Simulation summary

## clean Mo(110) compared with amorphous SiO2 with an OH density of 4.1 nm⁻², initial uptake of MoCl5 after the inhibitor benzaldehyde (100 Pa; a full layer wherever it stays), precursor partial pressure 10 Pa
transition-state theory on optB88-vdW//r2SCAN+rVV10 (no better than guessing on published processes) results
remark: r2SCAN+rVV10 missed its lab check on sticking probabilities; first steps on ideal surfaces, not a film's selectivity; one patch of a glass that a learned potential made; the slab has a lower form; this approach missed its lab check on selectivity; uptake on Mo(110) may be too high; uptake on SiO2 may be too low
log10 of the uptake rate on Mo(110) over that on SiO2 (250 °C): 0.0
log10 of the uptake rate on Mo(110) over that on SiO2 (400 °C): 0.4
log10 of the uptake rate on Mo(110) over that on SiO2 (550 °C): 1.0